With PBEsol, we obtain for a 5-atom Fe cluster on bare β-Si3N4(0001) (lowest form found, unreacted with the surface) (remark: the same calculation in r2SCAN+rVV10 missed its lab check; the surface is metastable, as it has a lower form) a binding energy per atom against isolated adatoms (positive if bound) of -0.20 eV, an energy per atom relative to the bulk metal of 0.71 eV, a binding energy per atom against free atoms (positive if bound) of 4.95 eV and an energy to split into adsorbed clusters of 3 and 2 atoms of -0.84 eV.